First-principles data

Na₄CuCoF₈ [I4/mcm, #140] by PBE+U => calculated Eg sampled on the k-grid (possibly larger than the full-zone gap, set to 0 when less than 0.1 eV) 0.27 eV
LiVSi2O6 [C2/c] by PBE+U => calculated Eg sampled on the k-grid (possibly larger than the full-zone gap, set to 0 when less than 0.1 eV) 2.37 eV